Calculated properties

bixbyite In2O3 (space group Ia-3), Mg on In's site next to Sn on In's site, charge +1, spin 1/2, on the In site with 6 O at a mean 2.18 Å and the In site with 6 O at a mean 2.19 Å, about C1 symmetry, nucleus: In with 5 O at 2.09 to 2.19 Å, 2.6 Å from the atom with the most spin | r²SCAN on HSE06 geometries (remark: the isotropic part lacks core polarization) | isotropic part of the ¹¹⁵In hyperfine interaction -177 MHz | ¹¹⁵In anisotropic HF coupling A_aniso (A∥ = A_iso + 2A_aniso) 0.82 MHz
zinc-blende InP (space group F-43m), Ga on P's site, charge 0, spin 1, about C3v symmetry, nucleus: In with 4 P at 2.55 to 2.56 Å, 6.55 Å from the atom with the most spin, mean of 3 alike | HSE06 (remark: the ground state is unsure; the isotropic part lacks core polarization) | isotropic part of the ¹¹⁵In hyperfine interaction 11.3 MHz | ¹¹⁵In anisotropic HF coupling A_aniso (A∥ = A_iso + 2A_aniso) 2.08 MHz